Computed values

Formula	Space group	Case	Functional	Remark	γ_surf [J/m^2]
monoclinic ordered InP₀.₇₅As₀.₂₅ (0 1 0) surface	Cm	t_film = 6.3 Å	r²SCAN	-	0.65
orthorhombic CrNb₂CN₂ (0 0 1) surface	Immm	t_film = 9.2 Å	SevenNet-l3i5 (machine-learned potential)	-	1.86
NaLi6Sc	R-3m	(10-10) surface, 4.3 Å film	PET-OMat-S (machine-learned potential)	-	0.53
In2CO	P3m1	(11-20) surface, 3.7 Å film	SevenNet-l3i5 (machine-learned potential)	-	0.81
orthorhombic ZnAuGe₂ (1 0 0) surface	Pmn2₁	t_film = 6.0 Å	PBE	-	0.28
monoclinic Pb₆S₅Se (1 0 0) surface	C2/m	t_film = 12.8 Å	RPBE	doubtful: it includes the strain energy of another functional's geometry	0.14
tetragonal CoAuAgGa (1 1 0) surface	P4mm	t_film = 4.1 Å	PBEsol	-	1.29
chalcopyrite copper gallium diselenide (1 1 0) surface	-	t_film = 7.9 Å	SevenNet-l3i5 (machine-learned potential)	-	0.35